Calculations on FePt$_3$Ni$_{12}$ in Fmmm with r²SCAN yield a D(E) averaged from about 0.4 eV below to about 0.4 eV above E$_F$ of 0.952 states/eV per atom, a spin polarization ratio near the Fermi energy of -67.67 % and a maximum site-projected spin moment of 3.262 Bohr magnetons.
Calculations on Ni3CuAl6 in P3m1 with HSE12s yield a D(E) averaged from about 0.4 eV below to about 0.4 eV above E$_F$ of 0.179 states/eV per atom.
Calculations on a neutral Ge interstitial in Ge3Si in R-3 (64-atom cell) with r²SCAN (remark: doubtful: the cell, or its vacuum, may be too small for this result) yield a D(E) averaged from about 0.4 eV below to about 0.4 eV above E$_F$ of 0.225 states/eV per atom.
With HSE, we obtain for a neutral Ge antisite on the Zr site (GeZr) in Zr$_2$TaGe$_2$ in P4/mbm (40 atoms per supercell) a D(E) averaged from about 0.4 eV below to about 0.4 eV above E$_F$ of 0.359 states/eV per atom.
Calculations on Pd substituting for Sn in A15 Nb3Sn in Pm-3n (1 in 8) with GGA-PBEsol yield a D(E) averaged from about 0.4 eV below to about 0.4 eV above E$_F$ of 1.121 states/eV per atom.
Calculations on ordered Ba$_{1.5}$Ca$_{0.5}$SnSb$_2$ in C2 with DFT-LDA yield a D(E) averaged from about 0.4 eV below to about 0.4 eV above E$_F$ of 0.437 states/eV per atom.
Calculations on MgZn2-type CaCd$_2$ with r2SCAN+SOC yield a D(E) averaged from about 0.4 eV below to about 0.4 eV above E$_F$ of 0.458 states/eV per atom.
With mTASK, we obtain for CsCl-type PdIn a D(E) averaged from about 0.4 eV below to about 0.4 eV above E$_F$ of 0.290 states/eV per atom.
Calculations on Pd substituting for Ni (12-fold site) in Ni2AuCu in P4mm (1 in 16) with GGA-PBEsol yield a D(E) averaged from about 0.4 eV below to about 0.4 eV above E$_F$ of 1.071 states/eV per atom, a spin polarization ratio near the Fermi energy of -46.06 %, a total spin magnetic moment of the cell of 7.059 Bohr magnetons and a maximum site-projected spin moment of 0.526 Bohr magnetons.
With HSE, we obtain for a neutral Al interstitial in HfCrAlC in P-6m2 (32-atom cell) a D(E) averaged from about 0.4 eV below to about 0.4 eV above E$_F$ of 0.243 states/eV per atom, a spin polarization ratio near the Fermi energy of 9.30 % and a maximum site-projected spin moment of 2.359 Bohr magnetons.
Calculations on a neutral In antisite on the Si site (InSi) in Ca$_5$InSi$_2$ in Fmmm (32 atoms per supercell) with MGGAC (remark: doubtful: the average over energy may be far from the value at the Fermi level itself, and can even change the other way) yield a D(E) averaged from about 0.4 eV below to about 0.4 eV above E$_F$ of 0.552 states/eV per atom.
With LDA (VWN), we obtain for V$_7$Cr in I4/mmm a D(E) averaged from about 0.4 eV below to about 0.4 eV above E$_F$ of 1.536 states/eV per atom.
With HSE, we obtain for Ga on the Sn site (GaSn) in HfSnPt$_2$Se$_8$ in P$\bar{1}$ (1 of 4 replaced) a D(E) averaged from about 0.4 eV below to about 0.4 eV above E$_F$ of 0.127 states/eV per atom.
With r²SCAN, we obtain for a neutral Cu antisite on the Pd site (CuPd) (site 1 of 7) in Pd$_{14}$CuBi in Amm2 (32 atoms per supercell) a D(E) averaged from about 0.4 eV below to about 0.4 eV above E$_F$ of 1.229 states/eV per atom.
With r2SCAN+SOC, we obtain for Sr substituting for K (14-fold site) in K3Sb2 in C2/c (1 in 18) (remark: doubtful: the average over energy may be far from the value at the Fermi level itself, and can even change the other way) a D(E) averaged from about 0.4 eV below to about 0.4 eV above E$_F$ of 0.594 states/eV per atom.
With r²SCAN, we obtain for Sc4CNS2 in P2/m a D(E) averaged from about 0.4 eV below to about 0.4 eV above E$_F$ of 0.250 states/eV per atom.